First-principles data

PBEsol gives a neutral ruthenium monovacancy in double perovskite RuGdSr₂O₆ (40-atom supercell, referenced to the pure elements) (remark: not the ground state) a formation enthalpy of 7.80 eV.
SevenNet-l3i5 (machine-learned potential) predicts that ordered LiBr₀.₅I₀.₅ [I4̄2d] has a K_0 of 15 GPa.
r2SCAN gives a (010) slab of ordered In₀.₆Al₀.₄P [C2/m] (5.6 Å thick film) a DOS near E_F (about ±0.2 eV) of 0.444 states/eV per atom.
HSE12s predicts that a germanium atom occupying a vanadium lattice site in V₂Y₂O₇ [Fd3̄m] (substituted fraction x = 1/8) has a cell spin magnetic moment of 7 μB and a maximum atom-resolved spin moment of 0.899 μB.
r2SCAN+SOC predicts that the (101) surface of Ca2Pd3 [P4/mbm] (10.7 Å film) has an electron work function of 2.98 eV.
LDA predicts that NbRb₃SeSTe₂ [Cm] has an atomic volume of 35.4 Å³/atom.
r2SCAN predicts that a titanium atom occupying a tin lattice site in A15 SnMo₃ (substituted fraction x = 1/8) has a ΔE_sub of -0.57 eV.
PBEsol predicts that Li substituting for Pd in Pd3Au3Ga2 [P-62m] (1 in 9) has a DOS near E_F (about ±0.4 eV) of 0.375 states/eV per atom.
HISS predicts that a (112̄0) slab of BiAgSr [P6₃mc] (4.9 Å thick film) has a CBM depth below vacuum of 3.08 eV.
PBEsol predicts that a (100) slab of zircon-type holmium orthovanadate (3.6 Å thick film) (remark: doubtful: the cells may be in different spin or electronic states, so their differences needn't come from the stated change) has a surface energy γ of 0.58 J/m^2.
PBEsol predicts that InCsBr₃ [R3̄] has a formation energy of -1.36 eV per atom.
r2SCAN predicts that a neutral H interstitial in SrLaAgSe3 [Cmcm] (36-atom cell, from the pure elements) has a formation enthalpy of 2.05 eV.
PBEsol predicts that AlLaCa₂N [P2/m] has a DOS near E_F (about ±0.4 eV) of 0.802 states/eV per atom.
r2SCAN predicts that RhAsTe [P2₁3] has a v_L (polycrystal) of 5.327 km s⁻¹, a speed of sound (shear waves, polycrystal) of 3.150 km s⁻¹ and an elastic Debye temperature θ_D of 383.4 K.
MACE-MPA-0 (machine-learned potential) gives a (101̄0) slab of TaTi₂C₂N [P3̄m1] (8.0 Å thick film) a surface energy γ of 3.20 J/m^2.
r2SCAN predicts that In₃SbTe₂ (IST) [Immm] has a formation energy of -0.31 eV per atom.